When Os7Si3B5 (P-62m) is calculated with DFT (r2SCAN), the net magnetization is 0.00 μ_B/atom.